Crystal, Symmetry, Method, Magnetic moment per atom [μB/atom]
Ru₂Co₃Rh, "Pmm2, #25", WC, 0.8